r2SCAN+rVV10 gives the (001) facet of Hf3AlO (space group No. 63) a γ_surf of 2.2 J/m².